Simulation summary

| crystal | symmetry | system | method | result |
|---|---|---|---|---|
| In5GaSe6 | P3m1 | Si replacing In (SiIn) (site 2 of 5), 1 out of 20 | r²SCAN+rVV10 | substitution energy 1.99 eV |
| Zr5Ge3 | P63/mcm | Ta replacing Zr (TaZr) (15-fold site), with 5% tantalum | rev-vdW-DF2 | density of states within about 0.4 eV of the Fermi level 0.578 states/eV per atom |